Calculated properties

With r2SCAN+rVV10, we obtain for orthorhombic KMg<sub>2</sub>BiTe in No. 62 a computed electronic band gap of 1.18 eV.

With the study of a defect (r2SCAN, against HSE06's band edges), we obtain for the Fe<sub>Al</sub> defect in rhombohedral AlTiPN<sub>4</sub> in No. 146 an energy of formation of the defect with the Fermi energy at the gap centre, in the growth limit that favours it of 2.72 eV.

Calculations on rhombohedral MgHf(BO<sub>3</sub>)<sub>2</sub> in No. 148 with r2SCAN+rVV10 yield a density ρ of 5.48 g/cm^3, an energy above the convex hull of competing phases of 6 meV atom⁻¹ and an atomization energy per atom of 6.93 eV per atom.

Calculations on AgCu4ZnO8 in C2/m with r2SCAN yield a net magnetic moment μ of 0.00 μB/atom.

With r2SCAN, we obtain for the (010) facet of monoclinic Zn<sub>2</sub>GaAlAs<sub>2</sub>S<sub>2</sub> in No. 6 a specific surface energy of 0.81 J/m2.

Calculations on trigonal ZnCO<sub>3</sub> in No. 152 with r2SCAN yield a net magnetic moment μ of 0.00 μB/atom.

Calculations on orthorhombic CaLuScO<sub>4</sub> in No. 62 with PBE0 yield a computed electronic band gap of 6.11 eV.

With r2SCAN+rVV10, we obtain for orthorhombic La<sub>4</sub>PoTe<sub>5</sub> in No. 26 a heat of formation of -1.83 eV per atom.